With r2SCAN+rVV10, we obtain for the reaction H2O(g) → OH* + H* (dissociative adsorption) at two atoms of one trimer (bare As and bare As) on bare GaAs(111)B surface in its (2×2) phase (lateral cell area of 1.66 nm²) a TS distance between the O and As atoms that become bonded of 2.13 Å, a TS distance between the H and As atoms that become bonded of 1.57 Å, a d(O–H) at the TS (bond cleaved) of 1.73 Å and a lower bound on the imaginary vibrational wavenumber of the transition state of 805 cm⁻¹.